compound	symmetry	functional	remark	energy of mixing from La2GeMoO8 and Y2GeMoO8 in the I-4 structure [meV/atom]
LaYGeMoO8	I-4	PBEsol	doubtful: the cell and its end members may not have kept one structure	11.88